Crystal; Space group; Method; Strain at the best simple match to GaAs(001) that keeps its symmetry [%]
AlFeCo2; Fm-3m; DFT (r2SCAN); 0.1